Simulation summary

elemental silicon, In<sub>Si</sub>-Co<sub>i</sub> pair, charge 0, spin 1, about C3v symmetry, nucleus: Co with 9 Si at 2.46 to 2.80 Å and 1 In at 2.57 Å, part of the defect and with the most spin by PBEsol on HSE06 geometries (remark: transition-metal guests' couplings missed their lab check; the orbital term is left out, and may be large) => isotropic ⁵⁹Co hyperfine coupling a -95.4 MHz, axial ⁵⁹Co hyperfine coupling b (A∥ = a + 2b) 15.9 MHz
hydroxylated α-Al2O3(0001), with 15.3 bridging OH per nm², surface O atom (bonded to H and 2 Al, and to Al of the adsorbate; donating 2 H bonds to O; level with the adsorbate-free surface's top heavy atom; one of 2 alike) beside the adsorbed product of the step O-AlMe(OiPr)* + O3 → O-Al(OiPr)(OOOMe)* (earlier: AlMe2(OiPr) monomer binds at O-H and loses Me as CH4), coverage 0.73 per nm² by PBEsol ΔSCF on r2SCAN+rVV10 geometries (remark: its lab check passed, but had no case like this; the product may have lower forms) => core-level O 1s binding energy (from the vacuum level of the adsorbate-free surface, calibrated to one measured line) 536.03 eV, core-level O 1s binding-energy shift (relative to the substrate's own line) 1.69 eV
CHCO/Ir(100) by optB88-vdW//rev-vdW-DF2 (remark: the same calculation in rev-vdW-DF2 missed its lab check) => formation energy (against CH4(g), H2O(g) and H2(g)) 1.97 eV
reaction SiCl* → Cl* + Si* on Ni-terminated δ-Ni2Si(100) (axes b < a < c) precovered with 15.3 Si per nm², 1.05 nm² cell by RPBE//rev-vdW-DF2 (remark: the barrier may be too high, as the path starts above the reactants' lowest state; the clean surface's value is doubtful) => energy of the transition state less that on the clean surface, both relative to the gas 1.34 eV